SrMg3Au (space group P21/m) by DFT-r2SCAN → real relative permittivity (n² − k²) at 633 nm -14, Im(ε) at 633 nm 13
HfTiCu4 (space group Cmmm) by DFT-r2SCAN → N(EF) 0.27 per eV per atom